{"compound": "cubic strontium oxide (100)/monoclinic aluminum niobate (001) stack", "method": "r²SCAN+rVV10 with HSE06 band edges", "VBO (SrO − AlNbO4) [eV]": 1.97, "CBO (SrO − AlNbO4) [eV]": 1.63}
{"compound": "cubic lead selenide (110)/orthorhombic yttrium scandate (100) stack", "method": "r²SCAN+rVV10 with HSE06 band edges", "VBO (PbSe − YScO3) [eV]": 2.68, "CBO (PbSe − YScO3) [eV]": -3.31}
{"compound": "I4/mmm Ca4As2O(001) on I4/mmm Ca4P2O(001)", "method": "r²SCAN+rVV10 with HSE06 band edges", "VBO (Ca4As2O − Ca4P2O) [eV]": 0.358, "CBO (Ca4As2O − Ca4P2O) [eV]": 0.182}
{"compound": "F-43m AgI(110) on Pa-3 MgSe2(110), fit 2", "method": "r²SCAN+rVV10 with HSE06 band edges", "VBO (AgI − MgSe2) [eV]": 0.263, "CBO (AgI − MgSe2) [eV]": -0.126}
{"compound": "Fm-3m Na2Te(111) on P63mc MgTe(10-10)", "method": "r²SCAN+rVV10 with HSE06 band edges", "VBO (Na2Te − MgTe) [eV]": 0.00407, "CBO (Na2Te − MgTe) [eV]": -0.389}
{"compound": "rhombohedral indium fluoride (11-20)/tetragonal silver aluminum telluride (101) stack, lattice match 2", "method": "r²SCAN+rVV10 with HSE06 band edges", "VBO (InF3 − AgAlTe2) [eV]": -4.77, "CBO (InF3 − AgAlTe2) [eV]": -0.289}
{"compound": "I-43d Bi4Si3O12(110) on Fm-3m Na2Te(110)", "method": "r²SCAN+rVV10 with HSE06 band edges", "VBO (Bi4Si3O12 − Na2Te) [eV]": -1.53, "CBO (Bi4Si3O12 − Na2Te) [eV]": 0.589}
{"compound": "cubic sodium bromide (100)/tetragonal AlInP2(001) [zincblende (100)] stack, lattice match 3", "method": "r²SCAN+rVV10 with HSE06 band edges", "VBO (NaBr − AlInP2) [eV]": -2.31, "CBO (NaBr − AlInP2) [eV]": 0.845}
{"compound": "I4/mmm Ba2ZrS4(001) on Ama2 Sr2SnS4(010)", "method": "r²SCAN+rVV10 with HSE06 band edges", "VBO (Ba2ZrS4 − Sr2SnS4) [eV]": 0.580, "CBO (Ba2ZrS4 − Sr2SnS4) [eV]": -1.64}
{"compound": "trigonal magnesium iodide (0001)/tetragonal hafnium oxide (101) stack", "method": "r²SCAN+rVV10 with HSE06 band edges", "VBO (MgI2 − HfO2) [eV]": 1.56, "CBO (MgI2 − HfO2) [eV]": -0.603}
{"compound": "cubic gallium arsenide (110)/cubic osmium monosilicide (110) stack", "method": "r²SCAN+rVV10 with HSE06 band edges", "VBO (GaAs − OsSi) [eV]": -0.620, "CBO (GaAs − OsSi) [eV]": -0.109}
{"compound": "cubic lithium fluoride (100)/tetragonal magnesium silicon arsenide (001) stack", "method": "r²SCAN+rVV10 with HSE06 band edges", "VBO (LiF − MgSiAs2) [eV]": -5.16, "CBO (LiF − MgSiAs2) [eV]": 4.93}